{"compound": "Si(100)-(2×1), with one H on each dimer atom, then modified (H replaced by I: 3.4 per nm²)", "system": "recoil ejection of I from the surface, kick along the outward normal to the I atom, which has 1 I-Si bond to the surface and is outermost, 1.18 nm² cell at 0 K", "method": "r2SCAN meta-GGA", "length of its I-Si bond to the surface (before the kick) [Å]": 2.47, "Bader charge of the kicked I (before the kick) [e]": -0.52}
{"compound": "NiSi", "space_group": "Pnma", "system": "Ir migration by the vacancy mechanism, on Ni's site, paired with a vacancy of Ni, axes b < a < c, rich limits set by the pure elements or spontaneous vacancies, ignoring other compounds", "method": "r2SCAN meta-GGA", "remark": "this method missed its lab check; diffusion in real samples may be far faster", "activation energy of diffusion with equilibrium vacancies (Ni-rich) [eV]": 4.99, "activation energy of diffusion with equilibrium vacancies (Si-rich) [eV]": 4.04}